Hf3Si2/ZnS(001) Schottky contact by r2SCAN with HSE06 band edges (remark: this method failed a lab check: a barrier's change between two contacts on one III–V crystal; this method failed a lab check: a barrier's change between two nitrides or other such compounds on Si or Ge) -> electron barrier 0.828 eV, hole barrier 2.53 eV
R-3c Ni3C(10-14) on P-4m2 AlGaAs2(112) [zincblende (110)] by r2SCAN+rVV10 with HSE06 band edges (remark: this method failed a lab check: a barrier's change between two metals on one substrate) -> electron barrier 0.895 eV, hole barrier 0.855 eV
Au(111)/GdGaO3(100) interface by r2SCAN+rVV10 with HSE06 band edges (remark: this method failed a lab check: a barrier's change between two metals on one substrate; 4f levels left out) -> electron barrier 2.57 eV, hole barrier 3.26 eV
Cd(0001)/ML ZrSe2 by r2SCAN+rVV10 with HSE06 band edges (remark: this method failed a lab check: a barrier's change between two contacts, against spectra) -> electron barrier 0.211 eV, hole barrier 0.832 eV
BeAl2O4(100)/TiAl(101) interface by r2SCAN+rVV10 with HSE06 band edges -> electron barrier 4.54 eV
V2AlC(0001)/TiO2(101) [I4_1/amd] interface by r2SCAN+rVV10 with HSE06 band edges (remark: this method failed a lab check: a barrier's change between two metals on one substrate) -> electron barrier 0.138 eV, hole barrier 3.45 eV
Cd(0001)/ML α-In2Se3 (tetrahedral In down) by r2SCAN+rVV10 with HSE06 band edges (remark: this method failed a lab check: a barrier's change between two contacts, against spectra) -> electron barrier 0.0850 eV, hole barrier 1.45 eV
Pm-3m Fe4N(110) on I-42d CuGaS2(110) by r2SCAN+rVV10 with HSE06 band edges (remark: this method failed a lab check: a barrier's change between two metals on one substrate) -> electron barrier 1.24 eV, hole barrier 0.939 eV
P42/mnm IrO2(110) on Fm-3m Li2Te(110) by r2SCAN+rVV10 with HSE06 band edges (remark: this method failed a lab check: a barrier's change between two metals on one substrate) -> electron barrier 2.58 eV, hole barrier 0.345 eV
Mo/Ga2AsSb(110) Schottky contact by r2SCAN with HSE06 band edges (remark: this method failed a lab check: a barrier's change between two contacts on one III–V crystal; this method failed a lab check: a barrier's change between two nitrides or other such compounds on Si or Ge) -> electron barrier 0.0553 eV, hole barrier 0.356 eV
C2/m Ni3Sn4(100) on Fm-3m CaS(100), fit 2 by r2SCAN+rVV10 with HSE06 band edges (remark: this method failed a lab check: a barrier's change between two metals on one substrate) -> electron barrier 1.20 eV, hole barrier 2.19 eV
Fm-3m Pt(111) on P63/mmc GaS(0001) by r2SCAN+rVV10 with HSE06 band edges (remark: this method failed a lab check: a barrier's change between two metals on one substrate) -> electron barrier 0.802 eV, hole barrier 1.48 eV